compound  space group  system  theory  remark  result  lab value
AuAlSiSe4  I-4  -  hybrid DFT (HSE06)  -  calculated band gap 2.23 eV  -
ScSeTe  P-1  -  SevenNet-l3i5 (machine-learned potential)  without LO-TO splitting  highest zone-center phonon 233 cm-1  -
Heusler MnCo2Si  Fm-3m  -  M06-SX  -  calculated band gap 0.00 eV  band gap = 0 eV (full-Heusler, metallic, no gap)
Ba2Cu2STeF2  P4mm  -  DFT (r2SCAN)  -  electron effective mass 0.41 m_e  -
CeSn  Pm-3m  -  HSE03  -  magnetic moment 0.62 μB/atom  -
TaCr2BC  Pmc21  -  DFT (PBEsol)  -  density of states within about 0.2 eV of the Fermi level 0.804 states/eV per atom  -
MoIrCo5Al  Amm2  -1% biaxial strain in the (100) plane  MACE-MPA-0 (machine-learned potential)  -  energy relative to the unstrained cell 3.138 meV/atom; mean in-plane stress, positive in tension -4.265 GPa  -
Ti3Co3GeSi2  P-6  -  DFT (r2SCAN)  -  volume 13.0 Å³/atom  -
AuCd5Ga4  R-3m  -  DFT (PBEsol)  -  density of states within about 0.2 eV of the Fermi level 0.322 states/eV per atom; shear modulus (Hill average) 12.44 GPa; Young's modulus (Hill average) 34.98 GPa; elastic constant C11 97.53 GPa; elastic constant C12 60.86 GPa; elastic constant C13 51.11 GPa  -
Hf3Ti3CoSeS  P-6  -  hybrid DFT (HSE06)  -  calculated band gap 0.00 eV  -
CuAgSiSSe2  P21  -  SOGGA11-X  -  calculated smallest direct gap 4.213 eV; median energy of the optical transitions 8.235 eV  -
Zr8MnNi  C2/m  -  DFT (PBEsol)  -  density of states within about 0.2 eV of the Fermi level 1.219 states/eV per atom  -
NbRhCoCu  F-43m  -  PBEsol+DMFT  -  largest lasting moment of a d shell in the paramagnet 0.152 μB; largest instantaneous moment of a d shell 1.714 μB; mass enhancement of the quasiparticles 1.306  -
Nb4N5  I4/m  -  MACE-MPA-0 (machine-learned potential)  -  formation energy -1.00 eV/atom  -
Sc2Ti2Ni7Pd5  I-42m  +1.5% (001) biaxial strain  DFT (r2SCAN)  -  strain normal to the (001) plane -1.687 %  -
FeNb2Se6  C2/m  -  rVV10  -  magnetic moment 0.24 μB/atom  -
AgAlTiSe4  I-4  -  DFT (PBEsol)  -  volume 25.1 Å³/atom  -
K3Li2Nb5O15  P4/mbm  +3% biaxial strain in the (110) plane, other dimensions held  HISS  -  calculated smallest direct gap 4.106 eV  unstrained K3Li2Nb5O15 (P4bm): band gap = 3.2 eV (298 K)
Zr4C3O  R-3m  -  DFT (PBEsol)  -  density of states within about 0.2 eV of the Fermi level 0.328 states/eV per atom  -
Y4CuAuZn2  Pmm2  -  DFT (PBEsol)  -  density of states within about 0.2 eV of the Fermi level 0.759 states/eV per atom  -
ordered In0.6Al0.4P0.6As0.4  R3m  under an applied pressure of 2 GPa  DFT (PBEsol)  -  volume 23.7 Å³/atom  -
ordered GaSe0.75S0.25  P63mc  +2.4% [1-100] uniaxial strain  rev-vdW-DF2  -  hole mass (harmonic mean over directions) 0.218 m_e; energy relative to the unstrained cell 3.424 meV/atom; uniaxial stress, positive in tension 1.997 GPa  -
ordered PtSSe0.5Te0.5  P1  Cm site ordering, fraction of unlike pairs = 54%  rev-vdW-DF2  -  calculated band gap 0.00 eV  -
Ca2MnRh3  R-3m  -  DFT (r2SCAN)  -  density of states within about 0.4 eV of the Fermi level 0.639 states/eV per atom; largest spin moment on one atom 3.680 μB  -